| Compound | Space group | Case | Theory | Remark | Result |
|---|---|---|---|---|---|
| AgAsSe2(10-14) surface | R-3m | top layer AgAsSe2, then AgAsSe2, from the bulk band edges | DFT-r2SCAN | - | CBM depth below vacuum 4.28 eV |
| MgCdZn2S4(102) surface | I-42m | top layer MgCdZn2S4, then MgCdZn2S4 | DFT-r2SCAN | - | surface energy 0.54 J/m2 |
| TiNb2O7 | Cm | missing O atom, 2a site (0.54, 0, 0.55), most favorable growth conditions for the defect | r2SCAN with HSE06 band edges | further charges may be stable; By its imaginary polar vibration the perfect crystal would distort at 0 K, and these numbers are for the undistorted form | energy of formation for net charge +2 with the electron chemical potential at the VBM -5.49 eV; energy of formation for net charge +1 with the electron chemical potential at the VBM -1.99 eV |
| tetragonal MgF2 | - | S incorporated on the F sublattice | DFT-HSE06 | further charges may be stable | (3+/+) defect level above the top of the valence band 2.66 eV; (3+/+) defect level below the bottom of the conduction band 6.81 eV; (+/0) defect level above the top of the valence band 3.06 eV; (+/0) defect level below the bottom of the conduction band 6.41 eV; (0/-) defect level above the top of the valence band 5.65 eV; (0/-) defect level below the bottom of the conduction band 3.82 eV |